First-principles data

When Hf₃SSe₅ [Cm] is calculated with r2SCAN+D3(BJ), the mean interlayer spacing ⟨d⟩ is 6.172 angstrom.